Calculated properties

compound, system, method, interatomic distance R(Rh-C) for the bond cleaved during the reaction [angstrom], Rh-C Mayer bond order (bond broken by the reaction), interatomic distance R(H-N) for the bond cleaved during the reaction [angstrom], H-N Mayer bond order (bond broken by the reaction), d(Rh–N) for the bond formed by the reaction [angstrom], bond order (Mayer) of the Rh–N bond formed on going from reactants to products
product complex of the gas-phase protolysis Rh(EtCp)(cod) + N2H4 → Rh(NH2NH)(cod) + EtCpH, "singlet; EtCpH: 1-ethylcyclopentadiene, cod: 1,5-cyclooctadiene", ωB97X-D3(BJ), 2.25, 0.99, 2.62, 0.00, 2.00, 1.11